Computed values

* GaB4P5 (space group R3m, No. 160): DFT-LDA density of states within about 0.2 eV of the Fermi energy 0.102 states/eV per atom
* Mg2AgInTe4 (space group I-42m, No. 121): DFT (PBEsol) elastic constant C13 34.25 GPa, elastic constant C33 48.75 GPa, elastic constant C44 17.18 GPa, Voigt-Reuss-Hill Poisson ratio ν_VRH 0.357, vL (polycrystal) 3.397 km/s, polycrystalline shear wave velocity 1.602 km/s
* Cu2ZnSnSe3Te (space group Cm, No. 8), (001)-plane biaxial strain: -1.2%: hybrid DFT (HSE06) (remark: doubtful) calculated Eg 0.60 eV
* In4SbBi3 (space group P-43m): rev-vdW-DF2 softest optical mode frequency at q = 0 (negative if unstable) 19.16 cm^-1
* potassium niobium oxide (space group R-3, No. 148): DFT (r2SCAN) a-axis length 5.456 angstrom, lattice constant c 17.69 angstrom, crystal density 3.932 g cm⁻³, mean nearest-neighbour (NN) spacing 2.056 angstrom; vs measured: KNbO3 (Amm2): density = 4.59 g/cm³ (298 K)
* AgAuBi2O4 (space group C2/m, No. 12): r2SCAN+D4 hole effective mass mh* harmonically averaged over directions 1.528 m_0, mixing energy relative to AuBiO2 and AgBiO2 in the C2/m structure -6.927 meV/atom
* BaSrO8 (space group C2): MACE-MPA-0 (machine-learned potential) highest Γ-point phonon frequency of the simulation cell 1139 cm^-1, mixing energy relative to BaO4 and SrO4 in the C2/c structure 11.83 meV/atom
* MgIn2GeN4 (space group I-42m, No. 121), (100)-plane biaxial strain: -0.5%: hybrid DFT (HSE06) (remark: without LO-TO splitting) ω_max(Γ) 716 cm^-1